Calculated properties

ωB97M-V//r2SCAN+rVV10 run on dicobalt hexacarbonyl tert-butylacetylene adsorbed on bare β-Si3N4(0001), 0.67 intact molecules per nm² (remark: not checked against measurements; partly dissociated, with a bond stretched by over 18%; the surface is metastable, as it has a lower form; at best metastable, as a reacted form is lower in r2SCAN+rVV10; a bond of the surface opens) finished: adsorption energy (negative if bound) = -7.82 eV
CCSD(T)//ωB97X-D3(BJ) run on the gas-phase dissociation ZnEt2(NH3) → ZnEt2 + NH3 (remark: not checked against measurements) finished: bond dissociation energy at 0 K = 0.34 eV
rev-vdW-DF2 run on α-quartz SiO₂(0001) with 9.7 geminal silanols per nm², band of the Si-O stretch of OH bonded to Si (mixed with the antisymmetric Si-O stretch of OH bonded to Si; the higher in wavenumber of 2 such; 3 modes per cell) at the reacting site after the step O-H* + HfCl4 → O-HfCl3* + HCl, slab model with a cell area of 1.4 nm² (remark: the product may have lower forms) finished: mean length of the stretching bonds = 1.624 Å
r2SCAN+rVV10 run on 3-atom Mn cluster on Ru(0001) covered by a full monolayer of H in fcc hollow sites, without surface reaction (remark: this method missed its lab check; rests on an intact structure that is metastable against reacting with the surface) finished: energy of the heaped or upright form less the flat-lying form = 1.49 eV
r2SCAN-D4/SMD//B3LYP-D4 run on Si-H bond oxidation by HO₂⁻ in water (Si cluster model SiH(SiH₃)₂-H), 1 M etchant solution, multistep oxidation mechanism, no additional H₂O modeled explicitly (remark: this method missed its lab check; in ωB97M-V/SMD it lies below a neighboring minimum, so is no barrier from that side; with so few waters the separated reactants lie too high, so the etchant seems too reactive) finished: Gibbs energy of the first transition state relative to the separated reactants (Si-O forms, 25 °C) = 17.7 kJ/mol
LAK on r2SCAN geometries run on amorphous InGaZnO_x (In/Ga/Zn molar ratio 3/2/1), O atom (bonded to 2 In, 1 Ga and 1 Zn at 1.84 to 2.20 Å), defect-free quenched configuration #5 (remark: such values missed their lab check; a learned potential made the glass) finished: quadrupole coupling C_Q of ¹⁷O = 2.11 MHz
PBEsol on rescaled r2SCAN geometries run on additional O atom in a-Ti₃₅Si₂₂N₄₃, one supercell, rate-limiting saddle of the lowest-barrier percolating path, Si at 1.70 Å and Ti at 1.98 and 2.09 Å nearby, without ZPE (remark: not checked against measurements; a site's energy may be too low, if the glass itself settled; a cell of the glass isn't fully settled; the settled glass's own saddles weren't calculated, which makes the barrier unsure; a most stable site has a host atom moved to another place, and a lower one may have been missed; for H in metallic glasses such barriers are mostly above the measured ones; a learned potential made the glass) finished: activation energy of diffusion = 2.44 eV
r2SCAN ΔSCF run on hexagonal La2O3 (space group P-3m1), Al on La's site next to a vacancy of O, charge +2, on the O site with 6 La at 2.73 Å and the O site with 4 La at 2.37 to 2.45 Å, atom: O with 1 Al at 1.81 Å and 3 La at 2.38 to 2.43 Å, 1.8 Å from the defect (remark: such values missed their lab check) finished: core-level O 1s binding-energy shift (relative to the same site in the perfect crystal) = 0.84 eV, core-level O 1s binding-energy shift (relative to the mean over O's sites in the perfect crystal) = 0.97 eV, initial-state part of the O 1s shift (relative to the same site in the perfect crystal) = 0.43 eV, final-state (screening) part of the O 1s shift (relative to the same site in the perfect crystal) = 0.41 eV
r2SCAN with HSE06 band edges run on Al8SbAs7 (space group F-43m), interstitial W, an ordered alloy (remark: a lower state may be missing; a further charge may be stable) finished: highest stable charge = 2 e, lowest stable charge = 0.00 e
r2SCAN on r2SCAN+rVV10 geometries run on uncovered (111) face of Y₂O₃ in its bixbyite form, C atom (in CHO2; bonded to H and 2 O) of reacted HCOOH (split into CHO2 (on Y) and H (on O)), coverage = 0.52/nm2 (remark: other products may be lower) finished: Bader charge of C (ground state) = 1.66 e
r2SCAN+rVV10 run on anatase TiO2 with 1 Dy for Ti and 1 Ta for Ti in 16 formula units, lowest arrangement found, stress-free, space group P1, the ideal anatase cell's axes a ≤ b (remark: not checked against measurements; includes local shifts around the defects) finished: mean polar displacement of Ti along a = 0.011 Å, mean polar displacement of Ti along b = 0.007 Å, mean polar displacement of Ti along c = 0.003 Å
HSE06 run on substitutional C on the Si sublattice with added H, close to the interface of SiO₂ on 4H-SiC(11-20), 2.3 Å on the 4H-SiC side of interface 1 (remark: one site in one model; not checked against measurements) finished: binding energy (positive if bound) relative to interstitial H 6.8 Å into the 4H-SiC (Fermi level at mid-gap of 4H-SiC) = 1.78 eV, binding energy (positive if bound) relative to interstitial H 6.8 Å into the 4H-SiC (Fermi level at the CBM of 4H-SiC) = 1.15 eV
PBEsol run on perovskite SrZrO3 with 1 Bi for Sr and 1 Li for Sr in 8 formula units, lowest arrangement found, stress-free, space group Pm, pseudocubic axes a ≤ b ≤ c (remark: not checked against measurements; includes local shifts around the defects) finished: mean polar displacement of Zr along a = 0.000 Å, mean polar displacement of Zr along b = 0.035 Å, mean polar displacement of Zr along c = 0.037 Å
RPBE + harmonic transition-state theory on rescaled rev-vdW-DF2 geometries and vibrations run on inward diffusive transport of boron at the stepped (211)-oriented Ir surface, 1.4 × 10¹⁴ B atoms/cm², migration from the most favorable site no deeper than 2.15 Å to the most favorable one 2.15–4.3 Å deep (remark: not checked against measurements) finished: log10 of the rate constant in s⁻¹ (200 °C) = -11.2, log10 of the rate constant in s⁻¹ (300 °C) = -7.0, log10 of the rate constant in s⁻¹ (400 °C) = -4.0
TASK run on V_O–S complex near the a-Al₂O₃/a-InGaZnO₄ interface, 5.1 Å into the a-Al₂O₃ from interface 1 (remark: one site in one model; the glass itself may hold the carrier; the passivant doesn't stay bonded at the defect; the defect moves or rebonds away from this site; includes a wider rearrangement of the stack; an unsure charge correction; the same calculation in HSE06 missed its lab check) finished: transition level above valence band of amorphous InGaZnO4 (+6/+4) = 0.38 eV
r2SCAN+rVV10 run on (001)-oriented polar orthorhombic ZrO₂ (space group Pca2_1) between short-circuited titanium-terminated TiB₂(0001) electrodes, film thickness 8 cation planes, AlB₂-type TiB₂ electrodes strained to the film, sharp interfaces, single domain, cubic fluorite reference for P, plane index increasing in the direction of P (remark: not checked against measurements; the film became distorted at an interface) finished: out-of-plane polar cation-anion offset in cation plane 2 = 0.25 Å, out-of-plane polar cation-anion offset in cation plane 3 = 0.27 Å, out-of-plane polar cation-anion offset in cation plane 4 = 0.27 Å, out-of-plane polar cation-anion offset in cation plane 5 = 0.27 Å, out-of-plane polar cation-anion offset in cation plane 6 = 0.26 Å, out-of-plane polar cation-anion offset in cation plane 7 = 0.17 Å